{"compound": "T-phase (P42/nmc) ZrO2 (100) film with 8 layers of metal ions and vacuum on both sides", "system": "indexed on a 3.6 × 3.6 × 5.2 Å cell, with 3 H2O taken up on each face per 37 Å² cell", "method": "PBEsol on r2SCAN+rVV10 geometries", "remark": "the same calculation in r2SCAN+rVV10 missed its lab check; rough, as the bare film leaves this phase", "energy change from the bare film (per H2O taken up, negative if favorable) [eV]": -1.132}
{"compound": "slab model of the orthorhombic Pca21 HfO2 (001) surface (free-standing, 6 cation layers)", "system": "polar axis c, with 1 × (O replaced by NH) on each face per 26 Å² cell, faces named by its polarization as cut", "method": "PBEsol on r2SCAN+rVV10 geometries", "remark": "not checked against measurements; the film left that phase as it relaxed, and what it became depends on the search; rough, as the bare film leaves this phase", "energy change from the bare film (per O replaced by NH, taking up NH3 and giving off H2O, negative if favorable) [eV]": 1.066}